First-principles data

cubic V-Zn compound VZn7 (space group Fm-3m), neutral vacancy on the zinc sublattice (v_Zn) (next to 12 Zn), 32-atom cell by PBEsol+DMFT -> maximum PM-phase persistent d-shell moment 1.767 Bohr magnetons, largest instantaneous d-shell moment m_inst 2.624 Bohr magnetons
rhombohedral ZrTiCN (space group R3m), oxygen atom occupying a nitrogen lattice site (O_N), 1 in 7 by PBEsol+DMFT -> maximum PM-phase persistent d-shell moment 0.092 Bohr magnetons, largest instantaneous d-shell moment m_inst 1.481 Bohr magnetons
LiCrSe2, (11-20) film, about 7 Å thick ({110} on the underlying cubic axes), with Cu for the outermost Li by PBEsol+DMFT -> maximum PM-phase persistent d-shell moment 3.325 Bohr magnetons, largest instantaneous d-shell moment m_inst 3.526 Bohr magnetons
cubic nickel silicide (Ni7Si) (space group Fm-3m) by PBEsol+DMFT -> maximum PM-phase persistent d-shell moment 0.265 Bohr magnetons, largest instantaneous d-shell moment m_inst 1.045 Bohr magnetons
tetragonal MnScAsO (space group P4/nmm), cadmium atom occupying a scandium lattice site (Cd_Sc), 1 in 8 by PBEsol+DMFT -> maximum PM-phase persistent d-shell moment 2.167 Bohr magnetons, largest instantaneous d-shell moment m_inst 2.761 Bohr magnetons
orthorhombic Ti-Nb-Co-Al compound Ti2NbCo2Al3 (space group Pmm2) by PBEsol+DMFT -> maximum PM-phase persistent d-shell moment 0.454 Bohr magnetons, largest instantaneous d-shell moment m_inst 1.745 Bohr magnetons
trigonal manganese aluminum oxide (Mn2AlO6) (space group P-31m), (10-10) face, 16.3 Å film by PBEsol+DMFT -> maximum PM-phase persistent d-shell moment 2.841 Bohr magnetons, largest instantaneous d-shell moment m_inst 3.072 Bohr magnetons
theta-MnN (space group I4/mmm), Sb substituting for Mn, 1 in 16 by PBEsol+DMFT -> maximum PM-phase persistent d-shell moment 4.237 Bohr magnetons, largest instantaneous d-shell moment m_inst 4.338 Bohr magnetons
post-perovskite sodium nickel trifluoride by PBEsol+DMFT (remark: not the ground state) -> maximum PM-phase persistent d-shell moment 1.931 Bohr magnetons, largest instantaneous d-shell moment m_inst 1.948 Bohr magnetons
LuFe2Si2 (space group I4/mmm), (100) surface, 5.8 Å film by PBEsol+DMFT -> maximum PM-phase persistent d-shell moment 1.108 Bohr magnetons, largest instantaneous d-shell moment m_inst 1.954 Bohr magnetons, mass enhancement m*/m 2.102
V2Pt2SSe7 (space group Pm), I substituting for Se (site 2 of 7), 1 in 14 by PBEsol+DMFT -> maximum PM-phase persistent d-shell moment 1.568 Bohr magnetons, largest instantaneous d-shell moment m_inst 2.216 Bohr magnetons
monoclinic sodium ferrite (NaFeO2) (space group Pc) by PBEsol+DMFT -> maximum PM-phase persistent d-shell moment 4.651 Bohr magnetons, largest instantaneous d-shell moment m_inst 4.683 Bohr magnetons
rhombohedral manganese zinc carbide (Mn2ZnC) (space group R-3m), nitrogen atom occupying a carbon lattice site (N_C), 1 in 7 by PBEsol+DMFT -> maximum PM-phase persistent d-shell moment 2.219 Bohr magnetons, largest instantaneous d-shell moment m_inst 2.774 Bohr magnetons
Fe3Al2 (space group Fdd2), (100) surface, 8.6 Å film by PBEsol+DMFT (remark: doubtful: the cells may differ in a second way, such as a distortion that only some of them made, so their differences needn't come from the stated change) -> maximum PM-phase persistent d-shell moment 1.614 Bohr magnetons, largest instantaneous d-shell moment m_inst 2.270 Bohr magnetons, mass enhancement m*/m 3.191
Ti5Co7 (space group P-3m1), (10-10) surface, 4.1 Å film by PBEsol+DMFT -> maximum PM-phase persistent d-shell moment 0.366 Bohr magnetons, largest instantaneous d-shell moment m_inst 1.661 Bohr magnetons, mass enhancement m*/m 1.498
B19 TiAu (space group Pmma) by PBEsol+DMFT -> maximum PM-phase persistent d-shell moment 0.584 Bohr magnetons, largest instantaneous d-shell moment m_inst 1.744 Bohr magnetons, mass enhancement m*/m 1.627
tetragonal Mn-Rh compound MnRh5 (space group P4/mmm) by PBEsol+DMFT -> maximum PM-phase persistent d-shell moment 3.452 Bohr magnetons, largest instantaneous d-shell moment m_inst 3.662 Bohr magnetons
monoclinic calcium manganese selenide (Ca5MnSe6) (space group C2/m) by PBEsol+DMFT -> maximum PM-phase persistent d-shell moment 4.852 Bohr magnetons, largest instantaneous d-shell moment m_inst 4.867 Bohr magnetons
cubic Ti-Pd-Bi compound Ti6PdBi (space group Pm-3) by PBEsol+DMFT -> maximum PM-phase persistent d-shell moment 0.163 Bohr magnetons, largest instantaneous d-shell moment m_inst 1.685 Bohr magnetons
InNiO3 (space group Pnma), (001) surface, 7.6 Å film by PBEsol+DMFT -> maximum PM-phase persistent d-shell moment 1.005 Bohr magnetons, largest instantaneous d-shell moment m_inst 1.405 Bohr magnetons
tetragonal Ir-Ni compound Ir3Ni (space group P4/mmm), (110) face, 3.8 Å film by PBEsol+DMFT -> maximum PM-phase persistent d-shell moment 0.136 Bohr magnetons, largest instantaneous d-shell moment m_inst 1.067 Bohr magnetons, mass enhancement m*/m 1.103
TiCo (space group Pm-3m), Ir substituting for Co, 1 in 16 by PBEsol+DMFT -> maximum PM-phase persistent d-shell moment 0.512 Bohr magnetons, largest instantaneous d-shell moment m_inst 1.625 Bohr magnetons
Gd3CuO6 (space group P-1) by PBEsol+DMFT -> maximum PM-phase persistent d-shell moment 0.008 Bohr magnetons, largest instantaneous d-shell moment m_inst 0.811 Bohr magnetons
stannite Cu2CdSnS4 (space group I-42m), Mn substituting for Sn, 1 in 4 by PBEsol+DMFT -> maximum PM-phase persistent d-shell moment 4.422 Bohr magnetons, largest instantaneous d-shell moment m_inst 4.498 Bohr magnetons